DFT results

Crystal  Space group  Method  Result
TiMoC  I41md  PET-OMat-S (machine-learned potential)  volume 13 Å³/atom
Hf6NO  R-3  SevenNet-l3i5 (machine-learned potential)  elastic constant C44 45.00 GPa; Poisson's ratio (Hill average) 0.353; longitudinal speed of sound in a polycrystal 3.987 km/s; transverse speed of sound in a polycrystal 1.899 km/s; elastic Debye temperature 245.6 K